First-principles data

When the (10-10) hexagonal Ta2Ni3Ge surface [No. 194] (12.6 Å thick) is calculated with r²SCAN, the average nearest-neighbour interatomic distance is 2.467 angstrom, the slab thickness d between the centres of the outermost atoms is 11.16 angstrom and the minimum nearest-neighbour distance is 2.279 angstrom. When the (1 0 1) tetragonal Y2Rh2Au surface [No. 127] (10.1 Å thick) is calculated with r²SCAN, the surface energy σ is 1.43 J m⁻².